{"formula": "tetragonal LaAg4Al2", "sg": "I4/mmm, tetragonal", "case": "(100) face, film 3.5 angstroms in thickness", "xc": "MS-B86bl", "remark": "doubtful", "density of states within about 0.2 eV of the Fermi level [states/eV per atom]": 0.558}